Crystal  Space group  Functional  Remark  Result
Al3Hf2Ni  #166  GGA-PBEsol  -  density of states within about 0.4 eV of the Fermi level 0.807 states/eV per atom
Ba3FeO6Sb2  #164  r²SCAN  not the ground state; doubtful  density of states within about 0.4 eV of the Fermi level 0.299 states/eV per atom; spin polarisation near the Fermi level -33.17 %